LDA (VWN) predicts that GeBi$_{2}$Sb$_{2}$Te$_{7}$ [P3m1] has a calculated E$_{g}$ (direct) of 0.242 eV.

mBJ gives MgCdPb2O4 [Pm] an electron effective mass of 0.65 m₀.